crystal	symmetry	case	functional	A(¹³C) principal value (smallest in magnitude) [MHz]	¹³C hyperfine tensor eigenvalue with the second-largest absolute value [MHz]	largest-magnitude principal component of the carbon-13 HFC tensor [MHz]	core spin-polarisation contribution to the ¹³C Fermi contact term [MHz]
4H-SiC	P6$_3$mc	Si-site Tc, 4H polytype, charge +1, spin 1, on the quasi-cubic site of Si, about C3v symmetry, nucleus: C with 3 Si at 1.90 Å and 1 Tc at 1.99 Å, 1.99 Å from the atom with the most spin	hybrid DFT (HSE06)	-12.5	-12.5	-15.9	-0.13
cubic diamond (C)	-	substitutional Ru, charge -1, spin 1/2, about C3v symmetry, nucleus: C with 4 C at 1.54 to 1.56 Å, 3.1 Å from the atom with the most spin, mean of 3 alike	hybrid DFT (HSE06)	8.44	8.56	10.2	0.02